Computed values

(010)-oriented monoclinic Ba₂GeP₂ surface (#14), Ba-terminated, with Ba and 2 P beneath | r2SCAN+rVV10 | γ_surf 0.8 J/m²
BaPb (Cmcm), (001) surface, ending in BaPb over BaPb | r²SCAN | perpendicular relaxation of the outermost barium atoms away from the slab's central plane 0.16 Å | perpendicular relaxation of the outermost lead atoms away from the slab's central plane 0.01 Å
ZnO, oxygen-vacancy-assisted migration of oxygen-site fluorine, wurtzite, charge state +3 | HSE06 (remark: The guest and the vacancy have formal charges of one sign, so they may repel, and be kept together only by the definition; The lowest form's or the saddle's largest moves, in the smaller cell and then in HSE06, add up to over 0.8 Å, so HSE06's value is less sure; this method missed its lab check) | E_m in the (0 0 1) plane 1.39 eV
(100)-oriented cubic SrPtSi surface (#198), Pt-terminated, with Sr beneath | r²SCAN | γ_surf 1.3 J/m²
(10-2)-oriented monoclinic Bi₃AsS₆ surface (#11), S-terminated, with S and BiAsS₂ beneath, from the bulk band edges | HSE06 | EA 4.9 eV
monoclinic Ag₂Al₂SeS₃ (#5), selenium vacancy | HSE06 | trap level E_t − E_v (0/+2) 1.13 eV | trap depth E_c − E_t (0/+2) 1.78 eV | acceptor ionization energy (-1/0) 2.32 eV | trap depth E_c − E_t (-1/0) 0.60 eV | trap level E_t − E_v (-2/-1) 2.91 eV | trap depth E_c − E_t (-2/-1) 0.00 eV
Cs2Sn(NH2)6 (P-3), N vacancy | r2SCAN+rVV10 with HSE06 band edges | no. of unpaired e⁻ (charge +1) 0.00 | no. of unpaired e⁻ (charge 0) 1 | no. of unpaired e⁻ (charge -1) 0.00
monoclinic LiCdI₃ (#12) | r2SCAN+rVV10 | calculated band gap energy E_g of the free-standing monolayer 3.52 eV | calculated monolayer direct band gap 3.54 eV | calculated monolayer bandgap with SOC 3.30 eV
Hf7ZrO16 (P1), Zr vacancy, in the growth that favours it most | r2SCAN with HSE06 band edges | defect formation energy with E_F halfway between the VBM and CBM 1.59 eV
cubic Y₂O₃ (#206), complex formed by silicon substituting for yttrium and silicon substituting for yttrium | HSE06 (remark: the host may rearrange around Si_Y–Si_Y(0)) | total magnetic moment in charge state 0 0 μ_B
wurtzite AlN (P63mc), C on N's site next to Si on Al's site | r²SCAN | ΔE relative to the closest pair (lowest found, q = 0, d = 3.08 Å) 0.86 eV | ΔE relative to the closest pair (lowest found, q = 0, d = 3.64 Å) 0.80 eV | ΔE relative to the closest pair (lowest found, q = 0, d = 4.37 Å) 0.79 eV
monoclinic AgSnO(PO₄) (#15), silver vacancy, equilibrated with the crystal's decomposition phases | r2SCAN with HSE06 band edges (remark: further charges may be stable) | defect formation energy with E_F halfway between the VBM and CBM 0.28 eV
cubic K₂LiGaF₆ (#225), gallium-on-lithium antisite, under the most favorable growth conditions for the defect | r2SCAN with HSE06 band edges (remark: further charges may be stable) | formation energy E_f of the defect with charge +2 for a Fermi level at the top of the valence band -9.63 eV | formation energy E_f of the defect with charge +1 for a Fermi level at the top of the valence band -3.30 eV | formation energy E_f of the defect with charge 0 for a Fermi level at the top of the valence band 2.42 eV
orthorhombic SrLaInO₄ (#29), lithium substituting for strontium | r2SCAN with HSE06 band edges (remark: further charges may be stable) | photoluminescence linewidth at room temperature for recombination of a conduction-band electron with the defect in charge state 0 0.63 eV
Ge2SiS4 (P21/c), Ge on Si's site | r2SCAN+rVV10 with HSE06 band edges | zero-phonon line for hole capture in charge state -2 1.62 eV | lattice reorganization energy λ (h⁺ capture, initial q = -2) 0.65 eV | avg. phonon energy (h⁺ capture at q = -2) 18 meV | lower bound on the Huang–Rhys factor S for hole capture in charge state -2 35.6 | classical barrier for nonradiative hole capture in charge state -2 0.37 eV | luminescence band maximum for radiative capture of a hole by the defect with charge -2 0.98 eV
La3InO3 (C2/m), (100) surface, ending in O over In | r²SCAN | γ_surf 0.7 J/m²
Ta0.75V0.25 (Im-3m), random alloy | r²SCAN | mean atomic volume 17 A^3/atom
CoSc7I12 (R-3), (10-10) surface, ending in I over I, I (out of ScI), Sc (out of ScI), I, Sc, I, I, Sc and CoSc, from the bulk band edges | HSE06 | EA 3.9 eV
(001)-oriented orthorhombic Mn₂CoAl₂B₂ surface (#65), Al₂B₂-terminated, with Mn₂Co beneath and, on the other side, Mn₂Co-terminated, with Al₂B₂ beneath | r²SCAN | mean E_surf 2.63 J/m² | half the trace of the mean surface stress tensor (tensile positive) 1.8 N/m
(111)-oriented antiperovskite Mn₃AgN surface (#221), terminated by a half layer of N, with Mn₃Ag beneath | r²SCAN | perpendicular relaxation of the outermost nitrogen atoms away from the slab's central plane -0.28 Å
(210)-oriented orthorhombic Co₂B surface (#62), B-terminated, with Co beneath | r²SCAN | perpendicular relaxation of the outermost boron atoms away from the slab's central plane -0.17 Å
triclinic YCuW₂O₈ (#2), zirconium substituting for yttrium, under the most favorable growth conditions for the defect | r2SCAN with HSE06 band edges (remark: further charges may be stable) | defect formation energy with E_F halfway between the VBM and CBM 1.32 eV
(001)-oriented tetragonal Nd₅Ga₃ surface (#140), terminated by a half layer of Ga, with 2 Nd beneath | r²SCAN | vacuum work function 3.5 eV
Cu2CdSnTe4 (I-42m), (110) surface, ending in CdSnTe2 over Cu2Te2, from the bulk band edges | r2SCAN+rVV10 | ionization potential 5.1 eV